Calculated properties

| Crystal | Case | Theory | Remark | Signed offset of the mobile cation above the layer's midplane [Å] |
|---|---|---|---|---|
| CuInP2S6-type monolayer of AgInP2Se6 | relaxed from a polar start, dipole pointing down | r²SCAN | the same calculation in r2SCAN+rVV10 missed its lab check; it has no polar well | 0.000 |